{"formula": "Al4InGaN2", "sg": "#187", "xc": "r2SCAN+SOC", "enthalpy of formation [eV per atom]": -0.38}
{"formula": "RuCu3Al6", "sg": "P3m1", "xc": "hybrid DFT (HSE06)", "enthalpy of formation [eV per atom]": -0.38}
{"formula": "Mo2W2S5Te3", "sg": "#156", "xc": "DFT (r2SCAN)", "remark": "doubtful: it includes the strain energy of another functional's geometry", "enthalpy of formation [eV per atom]": -0.61}
{"formula": "C12H4I4Se2S4", "sg": "#2", "xc": "r2SCAN+D3(BJ)", "enthalpy of formation [eV per atom]": 0.21}
{"formula": "NaInCr2O8", "sg": "#12", "xc": "hybrid DFT (HSE06)", "enthalpy of formation [eV per atom]": -1.59}
{"formula": "Ru5Co2Ni", "sg": "R-3m", "xc": "SCAN+rVV10", "remark": "doubtful: it includes the strain energy of another functional's geometry", "enthalpy of formation [eV per atom]": 0.32}
{"formula": "zinc metasilicate", "sg": "#38", "xc": "hybrid DFT (HSE06)", "enthalpy of formation [eV per atom]": -2.32, "observed": "ZnSiO3 (phase not stated): formation enthalpy = -1260 kJ/mol (298 K)"}
{"formula": "Hf4C3S", "sg": "#65", "xc": "DFT (r2SCAN)", "enthalpy of formation [eV per atom]": -1.24}
{"formula": "SnW2Se4Te2", "sg": "#156", "xc": "r2SCAN+rVV10", "enthalpy of formation [eV per atom]": -0.32}
{"formula": "Ga6P2AsSb3", "sg": "#156", "xc": "DFT (r2SCAN)", "enthalpy of formation [eV per atom]": -0.29}
{"formula": "AuAgPd2In2", "sg": "#156", "xc": "DFT-PBEsol", "enthalpy of formation [eV per atom]": -0.33}
{"formula": "MgTiSi2O7", "sg": "#5", "xc": "SevenNet-0 (machine-learned potential)", "enthalpy of formation [eV per atom]": -2.89}